Computed values

## CrPb2 (I4/mmm)
DFT (PBEsol) results
remark: not the ground state
DOS near EF (about ±0.2 eV): 0.757 states/eV per atom
mean carrier speed at the Fermi energy: 5.484 10⁵ m/s
spin polarization around the Fermi energy: 29.65 %
max. atomic spin moment ms: 3.706 μB